Computed values

Calculations on Pt₂Ni [I4₁/amd] with r²SCAN yield a magnetic moment on the nickel atom of 1.00 μ_B. Calculations on PtNi₁₂Co₃ [P4/mmm] with r²SCAN yield a magnetic moment on the platinum atom of 0.31 μ_B. Calculations on Al₃Cu₂Mn [P4/mmm] with r²SCAN yield a magnetic moment on the manganese atom of 3.02 μ_B. With r²SCAN, we obtain for Li2UHf2Se6 [C2/m] a magnetic moment on the uranium atom of 2.47 μ_B and a magnetic moment on the hafnium atom of 0.15 μ_B.